When ZnAt2 (P-3m1) is calculated with PET-MAD-S 1.6+D3(BJ) (machine-learned potential), the lowest zone-center optical phonon frequency (negative if imaginary) is 43.48 cm-1.
We ran r2SCAN on cubic RuCuAl$_{2}$ intermetallic (Fm-3m) and found that its lattice parameter a is 5.935 Å, its mass density is 6.945 g/cc and its mean nearest-neighbour distance is 2.570 Å.